DFT results

Within DFT (PBEsol), TiO2 (structure type: anatase) (-1% biaxially strained (100) film, Imma structure) (remark: not checked against measurements) is found to have an ω_min of the optical phonons at Γ (24-atom cell, nonanalytic term excluded) of 60 cm-1 and a frequency of the highest zone-center optical mode (24 atoms per cell, no LO/TO splitting) of 818 cm-1.